Computed values

Within PBEsol, Cu4Ga2O7 (space group P63/mmc) is found to have a D(E) averaged from about 0.4 eV below to about 0.4 eV above E_F of 0.671 states/eV per atom, an electron spin polarization in an energy window around E_F of -36.26 % and a largest on-site spin moment of 0.491 Bohr magnetons.
Within PET-OMat-S (machine-learned potential), MoRe (space group Pm-3m) (under an applied pressure of 16 GPa) is found to have an enthalpy relative to the P3m1 phase of -109.5 meV per atom.